compound  symmetry  case  method  remark  result
amorphous In-Zn-O with In:Zn = 1:2  -  O atom (bonded to 1 In and 3 Zn at 1.91 to 2.18 Å) (the higher in coupling of 2 such), quenched structure 1, no defects  r²SCAN with semicore states  such values missed their lab check; a learned potential made the glass  ¹⁷O quadrupole coupling constant (C_Q) 4.06 MHz
bare C54-TiSi2(001)  -  surface Ti atom (bonded to 7 Si, and to Cl of the adsorbate; 0.1 Å above the adsorbate-free surface's top heavy atom) beside reacted AlMe2Cl (inserted into a surface bond), coverage 0.64 per nm²  RPBE ΔSCF on r²SCAN+rVV10 geometries  its lab check passed, but had no case like this; the thin slab distorts; the surface is metastable, as it has a lower form; its calibration, in a metal, may not carry over; other products may be lower  Ti 2p3/2 binding energy (referenced to the Fermi level, calibrated to one measured line) 454.03 eV
hexagonal zirconium (Zr)  P6$_{3}$/mmc  aluminum diffusion by exchange with a vacancy, substitutional on the Zr site, paired with V_Zr  PBEsol on r²SCAN geometries  the same calculation in r2SCAN missed its lab check on differences between solutes  diffusion activation energy at the equilibrium vacancy concentration 3.26 eV; diffusion activation energy at constant vacancy concentration 1.09 eV
B_i at the (211) twin in C11b WSi$_{2}$  -  energetically preferred interstitial position, 0.85 nm² of boundary area per solute atom  DFT (r2SCAN)  not checked against measurements  solute segregation energy from a bulk interstitial position in WSi$_{2}$ (negative for binding) -2.11 eV